Calculated properties

Task: estimate the r²SCAN+rVV10 result for GeV₂Se₅ in Pm, no. 6.
Answer: density 5.24 g/cm³, energy above competing phases 40 meV/atom, cohesive energy 4.13 eV/atom and states at Fermi level 0.24 per eV per atom

Task: estimate the r2SCAN meta-GGA result for MoO (molybdenum(II) oxide) in Pm3̄m, no. 221.
Answer: net moment 0.00 μB/atom